Calculated properties

[DD-PBE0 on HSE06 geometries] zircon-type hafnium orthosilicate, Mn at the Hf position, charge +1, spin 2, about Cs symmetry, nucleus: Mn with 6 O at 1.89 to 2.10 Å, part of the defect and with the most spin (remark: transition-metal guests' couplings missed their lab check; the ground state is unsure; the orbital term is left out, and may be large): A_iso(⁵⁵Mn) = -106 MHz, dipolar part T of the ⁵⁵Mn hyperfine interaction (A∥ = a_iso + 2T) = 4.16 MHz
[r2SCAN] near-interfacial V_O defect with one N atom added, a-SiO2 on a-InGaZnO4, model #2, distance from interface 1 into the amorphous InGaZnO4: 6.6 Å (remark: one site in one model; a metastable level in HSE06; the glass itself may hold the carrier; the defect moves or rebonds away from this site; includes a wider rearrangement of the stack; an unsure charge correction; the same calculation in HSE06 missed its lab check): (+4/+3) charge transition level above the VBM of amorphous InGaZnO4 = 1.33 eV
[r2SCAN+rVV10] clean (111) surface of gold, band of the symmetric C-H stretch of CH3 bonded to N (2 modes per cell) at the reacting site after the step SiMe3(NMe2) → SiMe3* + NMe2*, simulation cell of 1.2 nm² (remark: such values missed their lab check in r2SCAN+rVV10; the real surface's full reconstruction is left out; the product may have lower forms): lower end of the band's harmonic frequency range = 2925 cm-1, ω_harm (highest mode of the band) = 2932 cm-1
[r2SCAN] 3C-silicon carbide [F-43m, no. 216], pair made of B at the Si position and B at the C position, 3C, Q = 0 e, C3v geometry: average B–C distance over 3 C neighbors of the defect B atom closest to C = 1.642 angstrom, average B–Si distance over 3 Si neighbors of the defect B atom closest to Si = 1.921 angstrom, net μ_spin = 0 Bohr magnetons
[PBEsol ΔSCF on r2SCAN+rVV10 geometries] α-cristobalite SiO2(101) with 2.4 OSiMe3 and 2.4 OH per nm², O atom (in a molecule with no bond to the surface; bonded to C; accepting an H bond from O) of intact adsorbed CF3COOH, coverage 0.61 per nm² (remark: not checked against measurements; one of several forms of this termination; at best metastable, as a reacted form is lower): O 1s binding energy shift relative to O bonded to C in gas-phase CF3COOH = -1.54 eV
[G0W0@ωB97X-D3(BJ)//ωB97X-D3(BJ)] gaseous SbMe2(OiPr), name: isopropoxodimethylantimony (remark: not checked against measurements): binding energy of the occupied level numbered 8 from the HOMO, degenerate sets counted once = 14.3 eV, binding energy of the occupied level numbered 9 from the HOMO, degenerate sets counted once = 14.7 eV, binding energy of the occupied level numbered 10 from the HOMO, degenerate sets counted once = 15.2 eV, binding energy of the occupied level numbered 11 from the HOMO, degenerate sets counted once = 15.6 eV, binding energy of the occupied level numbered 12 from the HOMO, degenerate sets counted once = 17.3 eV, binding energy of the occupied level numbered 13 from the HOMO, degenerate sets counted once = 19.1 eV
[HSE06 on r2SCAN+rVV10 geometries] (Mg, Ta)-codoped t-ZrO2 (P42/nmc) with dopants on 3.12% and 6.25% of cation sites, respectively, 0 GPa, Zr29Ta2MgO64 quasirandom supercell, single configuration (remark: the same calculation in r2SCAN+rVV10 missed its lab check): energy difference from the polar Pca2_1 phase, E − E(Pca2_1) = 30.5 meV per formula unit
[HISS] rutile germania [P4_2/mnm, no. 136], Pt at the Ge position, total magnetization (μB): 1 for q = +1, 0 for q = 0 (remark: such values missed their lab check): PL band width W(0 K) for electron capture by the +1 state = 0.61 eV
[r2SCAN] Mg substituting for Al at the coincidence interface of Al-terminated θ-CuAl2(001) with TiN(001), one solute atom per 0.72 nm², matched at 1:4 surface cells, rotated by 0°, TiN strained by 0.3% and 0.3% (remark: this method missed its lab check; an idealized interface, with no sites tried inside the TiN): Rice-Wang ΔW_sep per solute, solute retained on the cleaved TiN surface (< 0 embrittling) = 1.82 eV, change in interfacial work of separation ΔW_sep per area, solute on the TiN side after fracture = 0.40 J/m^2
[r2SCAN+rVV10] H/Ge(001)-(2×1), H-covered everywhere but the reaction site, reaction SnH2* → Sn* + H2(g) (elimination from an adsorbed fragment; the group's H leaves with one of its own H atoms) bridging neighbouring atoms of two dimers in one row (Ge and Ge), surface supercell of 2.56 nm² (remark: not checked against measurements; includes a rearrangement after desorption): energy cost of desorbing the gaseous product from the surface = -0.36 eV
[HSE06] C-type yttria, Co at the Y position, Y site surrounded by 6 O atoms averaging 2.28 Å away, m_tot(q = 0) = 4 μB, m_tot(q = -1) = 3 μB: (0/−1) charge transition level above the VBM = 2.07 eV, (0/−1) charge transition level below the CBM = 3.59 eV
[rev-vdW-DF2] HCHO(ads) → HCO(ads) + H(ads) on Rh(111) at a CH2CHCH2 precoverage of 3.0 nm⁻², A = 1.01 nm² (remark: this method missed its lab check on clean surfaces' barriers): forward barrier Ea,fwd, referenced to the adsorbed reactant = 0.09 eV, Ea of the reverse step, with the products adsorbed apart as the reference = 0.66 eV, TS energy shift, covered minus clean surface, gas-referenced = -0.03 eV
[DD-r2SCAN] wurtzite AlN [P63mc], Hf on Al's site next to Ti on Al's site, in its lowest form at each charge (remark: not checked against measurements): charge-state +1 relaxation volume, Fermi level pinned to the valence band edge = 12.2 Å3, charge-state +1 relaxation volume, Fermi level pinned to the conduction band edge = 19.2 Å3, ∂E^f/∂ε_biax, (001) plane, tensile ε > 0, q = +1, EF = VBM = -288 meV/%, strain sensitivity of the defect formation energy under [100] uniaxial tensile stress, signed minimum over orientations (q = +1, Fermi level at VBM) = -118 meV/%, strain coefficient of the formation energy (tension positive) for uniaxial loading along [100] with free lateral relaxation, most positive over orientations, charge +1, Fermi level at EV = -95 meV/%
[r2SCAN] non-crystalline Ga-Zn oxide of metal composition Ga:Zn = 5:1, 10 O atoms (those within 4 Å of the defect) at an O vacancy (charge 0; the missing O was bonded to 2 Ga and 1 Zn; nearest metals Ga at 1.2 Å, Ga at 1.6 Å, Zn at 2.5 Å, Ga at 3.1 Å and Ga at 3.3 Å) (remark: not checked against measurements; a learned potential made the glass): average initial-state O 1s core-level binding energy shift relative to the same atoms in the defect-free structure = -0.10 eV
[HSE06-D3(BJ)//r2SCAN+rVV10] a-InGaZnO4 (6.9 OH/nm²), reaction O-H* + GaMe3 → O-GaMe2* + CH4 (first ligand exchange), simulation cell of area 1.16 nm² (remark: r2SCAN+rVV10 missed its lab check on barriers; one patch of a glass that a learned potential made): E(TS) − E(adsorbed reactants) = 0.73 eV, ETS relative to the separated reactants = -0.58 eV, backward activation energy from the adsorbed product complex = 1.72 eV
[r2SCAN] zincblende gallium(III) phosphide, pair made of O at the P position and N at the P position, charge +1, Cs symmetry, local vibrational mode: the 4th highest of 6, shared by the defect's N and O (remark: may lie within the host's longitudinal optical band): harmonic vibrational frequency = 421 cm-1, harmonic frequency ω with nitrogen-15 substituted for the defect's nitrogen-14 atom = 416 cm-1, harmonic vibrational frequency with ¹⁸O substituted for ¹⁶O at the defect O atom = 404 cm-1
[r2SCAN] non-crystalline In-Ga oxide of metal composition In:Ga = 1:2, In atom (bonded to 6 O; to 5 O without the defect; 3.69 Å from the defect) at an O vacancy holding two H (charge 0; as two H on metals; the missing O was bonded to 1 In and 2 Ga; nearest metals Ga at 2.0 Å, Ga at 2.2 Å, In at 2.3 Å, Ga at 2.8 Å and Ga at 3.5 Å) (remark: such values missed their lab check, which had only other elements; a learned potential made the glass): quadrupole coupling constant C_Q of ¹¹⁵In = 287 MHz, asymmetry parameter of the nuclear quadrupole interaction = 0.56
[ωB97M-V/SMD//B3LYP-D4] aqueous Ti-O scission with HCl as the etching species (Ti(OH)2F-OTi(OH)3 cluster for TiO2), reactants plus 3 explicit H2O, preformed etchant complex conc. 1 M, incoming group attaches to the metal first (remark: this method missed its lab check; a lower path may exist; the metal has fewer neighbors than in many solids, so may react far more easily than its film; the metal may hold too few waters; ωB97M-V's barriers on metals are below measured ones; forms with a further bridge, which can be much lower, were left out): gas-phase electronic contribution to the activation free energy at 25 °C = 74.9 kJ mol⁻¹, implicit solvation contribution to the free energy barrier at 25 °C = -25.1 kJ mol⁻¹, ΔH‡_thermal (25 °C, excl. ZPE) = 0.9 kJ mol⁻¹, −TΔS contribution to ΔG‡ at 25 °C = -2.4 kJ mol⁻¹
[HSE06 on r2SCAN+rVV10 geometries] a CuInP2S6-type monolayer of AgBiP2Se6 in its polar form, the polar form is taken with its dipole pointing up, in an applied vertical field D/ε0, positive upward, atoms held fixed (remark: not checked against measurements): calculated E_gap under a -2 V/nm applied field = 2.353 eV, calculated E_gap under a 0 V/nm applied field = 2.355 eV, calculated E_gap under a 2 V/nm applied field = 2.355 eV
[rev-vdW-DF2] bilayer of BiTeCl (Te-Bi-Cl from the bottom) in AbC AcB stacking, sites labeled bottom to top, uppercase for anions and lowercase for cations (remark: not checked against measurements; sensitive to the choice of valence shells): interlayer distance between facing atomic planes = 3.017 angstrom
[RPBE//rev-vdW-DF2] reaction SiHCl3* → SiCl3* + H* on Si-terminated CoSi2(111) precovered with 0.7 iPr-dad per nm², 1.49 nm² cell, iPr-dad: 1,4-diisopropyl-1,4-diazabutadiene (remark: DFT didn't follow the whole path; the reactant is unbound in this method, so this means little): forward barrier Ea,fwd, referenced to the adsorbed reactant = 0.78 eV
[PBEsol] a 6-atom Mn cluster on bare Si(100), with buckled dimers (p(2×2)), unreacted with the surface (remark: the same calculation in r2SCAN+rVV10 missed its lab check; an atom lies within the surface; the program warned about an electronic state; the flat form isn't level): relative energy of the upright or heaped isomer with respect to the flat-lying isomer = 1.00 eV
[HSE06 on r2SCAN+rVV10 geometries] ZrSSe (Se-Zr-S from the bottom) on SnSe2 bilayer in AbC BcA stacking, stacking order: bottom → top, anions: uppercase, in-plane lattices: strained to match (remark: not checked against measurements): VBM with respect to the top-side vacuum level (at 0.22 of the way from Γ to M) = -6.304 eV, proportion of the valence-band-edge state localised in layer 1 from the bottom = 99 %, proportion of the valence-band-edge state localised in layer 2 from the bottom = 1 %, conduction band edge at M with respect to the vacuum level above the slab = -5.001 eV, contribution of layer 1 from the bottom to the conduction band minimum = 48 %, contribution of layer 2 from the bottom to the conduction band minimum = 52 %
[r2SCAN+rVV10 with HSE06 band edges] wurtzite cadmium sulphide [P6_3mc, no. 186], Ba at the Cd position, at the chemical-potential limit giving the lowest formation energy, Δμ(Ba) = -3.43 eV, Δμ(Cd) = 0 eV (elemental references) (remark: not converged with the cell's size; not checked against measurements): charge-state +1 formation energy (EF at the VB maximum) = 2.22 eV, charge-state 0 formation energy (EF at the VB maximum) = 1.25 eV